First-principles data

Q: What does LAK on r²SCAN geometries give for a Zn atom (bonded to 4 O; 3.65 Å from the defect) at an O vacancy (charge +2; the missing O was bonded to 1 In, 1 Ga and 2 Zn; nearest metals In at 2.3 Å, Zn at 2.4 Å, Zn at 2.5 Å, Ga at 2.8 Å and Zn at 3.4 Å) in underdense amorphous InGaZnO4 of density 5.24 g/cm³ (remark: such values missed their lab check; a learned potential made the glass)?
A: The zinc-67 quadrupolar coupling C_Q is -25.6 MHz.

Task: estimate the r2SCAN result for a Zn atom (bonded to 4 O; 3.37 Å from the defect) at an O vacancy (charge 0; the missing O was bonded to 1 Ga and 2 Zn; nearest metals Ga at 1.5 Å, Zn at 1.7 Å, Zn at 1.7 Å, Zn at 3.4 Å and Zn at 3.4 Å) in a-In–Ga–Zn–O with cation ratio In:Ga:Zn = 1:1:4 (remark: such values missed their lab check; a learned potential made the glass).
Answer: zinc-67 quadrupolar coupling C_Q -18.9 MHz and EFG asymmetry parameter η 0.83

Task: estimate the HSE06 on r²SCAN geometries result for a Zn atom (bonded to 4 O; 3.91 Å from the defect) at an O vacancy holding two H (charge +2; as one H on metal and a hydroxyl; the missing O was bonded to 1 In, 1 Ga and 2 Zn; nearest metals Ga at 1.9 Å, Zn at 2.0 Å, Zn at 2.2 Å, In at 3.1 Å and Ga at 3.5 Å) in amorphous In-Ga-Zn oxide (In:Ga:Zn = 1:3:6) (remark: such values missed their lab check; a learned potential made the glass).
Answer: zinc-67 quadrupolar coupling C_Q 18.9 MHz

Q: What does r2SCAN give for a Zn atom (bonded to 3 O and 1 H; to 4 O without the defect; 1.76 Å from the defect) at interstitial H (charge -1; as H on metal; nearest metals Zn at 1.7 Å, Zn at 1.8 Å, In at 2.7 Å, Zn at 2.7 Å and Zn at 2.9 Å) in amorphous In-Zn oxide (In:Zn = 1:3) (remark: such values missed their lab check; a learned potential made the glass; usually not the lowest form at this charge)?
A: The zinc-67 quadrupolar coupling C_Q is 19.0 MHz and the EFG asymmetry parameter η is 0.59.

Q: What does r2SCAN give for a Zn atom (bonded to 4 O and 1 H; to 4 O without the defect; 1.72 Å from the defect) at an O vacancy holding two H (charge 0; as two H on metals; the missing O was bonded to 2 In and 2 Zn; nearest metals Zn at 1.9 Å, In at 2.1 Å, In at 2.2 Å, Zn at 3.0 Å and Zn at 3.3 Å) in amorphous indium zinc oxide with an atomic In:Zn ratio of 1:2 (remark: such values missed their lab check; a learned potential made the glass)?
A: The zinc-67 quadrupolar coupling C_Q is -16.1 MHz and the EFG asymmetry parameter η is 0.85.

Q: What does r2SCAN give for a Zn atom (bonded to 4 O; 2.99 Å from the defect) at interstitial H (charge +1; as a hydroxyl; nearest metals Zn at 2.6 Å, Zn at 2.7 Å, Zn at 2.8 Å, Zn at 3.0 Å and Zn at 3.0 Å) in amorphous gallium zinc oxide with an atomic Ga:Zn ratio of 1:5 (remark: such values missed their lab check; a learned potential made the glass; includes a lasting rearrangement of the glass)?
A: The zinc-67 quadrupolar coupling C_Q is -19.8 MHz and the EFG asymmetry parameter η is 0.73.

Q: What does LAK on r²SCAN geometries give for a Zn atom (bonded to 4 O; to 5 O without the defect; 2.65 Å from the defect) at interstitial H (charge +1; as a hydroxyl; nearest metals Zn at 2.3 Å, Ga at 2.4 Å, Zn at 2.7 Å, In at 2.8 Å and Ga at 2.9 Å) in a-In–Ga–Zn–O with cation ratio In:Ga:Zn = 3:1:2 (remark: such values missed their lab check; a learned potential made the glass)?
A: The zinc-67 quadrupolar coupling C_Q is 16.6 MHz.

Q: What does r2SCAN give for a Zn atom (bonded to 4 O; 1.86 Å from the defect) at an O vacancy (charge +2; the missing O was bonded to 4 Zn; nearest metals Zn at 1.9 Å, Zn at 2.3 Å, Zn at 2.3 Å, Zn at 2.6 Å and Zn at 3.1 Å) in amorphous indium zinc oxide with an atomic In:Zn ratio of 1:5 (remark: such values missed their lab check; a learned potential made the glass)?
A: The zinc-67 quadrupolar coupling C_Q is -35.0 MHz and the EFG asymmetry parameter η is 0.54.

Task: estimate the LAK on r²SCAN geometries result for a Zn atom (bonded to 4 O at 1.90 to 2.10 Å) in a-In–Ga–Zn–O with cation ratio In:Ga:Zn = 1:3:2 (defect-free quenched configuration #3) (remark: such values missed their lab check; a learned potential made the glass).
Answer: zinc-67 quadrupolar coupling C_Q 14.9 MHz

Task: estimate the LAK on r²SCAN geometries result for a Zn atom (bonded to 4 O; 2.70 Å from the defect) at an O vacancy (charge +2; the missing O was bonded to 3 Ga; nearest metals Ga at 2.0 Å, Ga at 2.1 Å, Ga at 2.2 Å, Zn at 2.7 Å and Zn at 3.1 Å) in a-In–Ga–Zn–O with cation ratio In:Ga:Zn = 1:2:1 (remark: such values missed their lab check; a learned potential made the glass).
Answer: zinc-67 quadrupolar coupling C_Q 35.9 MHz

Q: What does HSE06 on r²SCAN geometries give for a Zn atom (bonded to 4 O at 1.92 to 2.10 Å) in a-In–Ga–Zn–O with cation ratio In:Ga:Zn = 2:1:1 (defect-free quenched configuration #1) (remark: such values missed their lab check; a learned potential made the glass)?
A: The zinc-67 quadrupolar coupling C_Q is -24.8 MHz.

Task: estimate the LAK on r²SCAN geometries result for a Zn atom (bonded to 4 O; 3.70 Å from the defect) at interstitial H (charge -1; as H on metal; nearest metals Ga at 1.6 Å, Ga at 2.1 Å, Ga at 2.9 Å, Zn at 3.1 Å and Zn at 3.2 Å) in amorphous gallium zinc oxide with an atomic Ga:Zn ratio of 2:1 (remark: such values missed their lab check; a learned potential made the glass; usually not the lowest form at this charge; includes a lasting rearrangement of the glass).
Answer: zinc-67 quadrupolar coupling C_Q -24.0 MHz

Task: estimate the r²SCAN with semicore states result for a Zn atom (bonded to 4 O at 1.93 to 2.09 Å) in a-In–Ga–Zn–O with cation ratio In:Ga:Zn = 5:1:6 (defect-free quenched configuration #1) (remark: such values missed their lab check; a learned potential made the glass).
Answer: zinc-67 quadrupolar coupling C_Q 10.2 MHz

Task: estimate the LAK on r²SCAN geometries result for a Zn atom (bonded to 4 O; 3.12 Å from the defect) at interstitial H (charge -1; as a hydroxyl; nearest metals Ga at 2.5 Å, Ga at 2.5 Å, Zn at 2.5 Å, Zn at 2.6 Å and Zn at 2.8 Å) in amorphous gallium zinc oxide with an atomic Ga:Zn ratio of 1:1 (remark: such values missed their lab check; a learned potential made the glass; metals trap two of the electrons, and in HSE06 such forms are almost never as stable as charge +1).
Answer: zinc-67 quadrupolar coupling C_Q -13.3 MHz

Q: What does HSE06 on r²SCAN geometries give for a Zn atom (bonded to 5 O; 2.59 Å from the defect) at an O vacancy (charge +2; the missing O was bonded to 4 Zn; nearest metals Zn at 2.2 Å, Zn at 2.6 Å, Zn at 3.0 Å, Ga at 3.1 Å and Zn at 3.2 Å) in amorphous gallium zinc oxide with an atomic Ga:Zn ratio of 1:2 (remark: such values missed their lab check; a learned potential made the glass)?
A: The zinc-67 quadrupolar coupling C_Q is 23.5 MHz.

Task: estimate the r2SCAN result for a Zn atom (bonded to 4 O at 1.88 to 2.04 Å) in a-In–Ga–Zn–O with cation ratio In:Ga:Zn = 2:1:2 (defect-free quenched configuration #2) (remark: such values missed their lab check; a learned potential made the glass).
Answer: zinc-67 quadrupolar coupling C_Q -22.2 MHz and EFG asymmetry parameter η 0.62

Task: estimate the HSE06 on r²SCAN geometries result for a Zn atom (bonded to 4 O; 3.59 Å from the defect) at interstitial H (charge +1; as a hydroxyl; nearest metals Zn at 2.3 Å, Zn at 2.5 Å, Ga at 2.5 Å, In at 2.9 Å and Ga at 3.0 Å) in a-In–Ga–Zn–O with cation ratio In:Ga:Zn = 1:1:2 (remark: such values missed their lab check; a learned potential made the glass; the sign means little, as η is near 1).
Answer: zinc-67 quadrupolar coupling C_Q -23.9 MHz

Q: What does LAK on r²SCAN geometries give for a Zn atom (bonded to 4 O at 1.92 to 2.14 Å) in amorphous In-Ga-Zn oxide (In:Ga:Zn = 4:1:1) (defect-free, quenched sample 2) (remark: such values missed their lab check; a learned potential made the glass; the sign means little, as η is near 1)?
A: The zinc-67 quadrupolar coupling C_Q is 34.7 MHz.

Task: estimate the LAK on r²SCAN geometries result for a Zn atom (bonded to 4 O; 3.48 Å from the defect) at an O vacancy holding one H (charge -1; as H on metal; the missing O was bonded to 3 Ga; nearest metals Ga at 1.5 Å, Ga at 1.7 Å, Ga at 2.1 Å, Ga at 3.2 Å and Ga at 3.4 Å) in amorphous gallium zinc oxide with an atomic Ga:Zn ratio of 5:1 (remark: such values missed their lab check; a learned potential made the glass; metals trap two of the electrons, and in HSE06 such forms are almost never as stable as charge +1).
Answer: zinc-67 quadrupolar coupling C_Q 18.6 MHz

Q: What does r2SCAN give for a Zn atom (bonded to 4 O at 1.95 to 2.16 Å) in amorphous indium zinc oxide with an atomic In:Zn ratio of 1:1 (defect-free quenched configuration #3) (remark: such values missed their lab check; a learned potential made the glass)?
A: The zinc-67 quadrupolar coupling C_Q is 50.3 MHz and the EFG asymmetry parameter η is 0.45.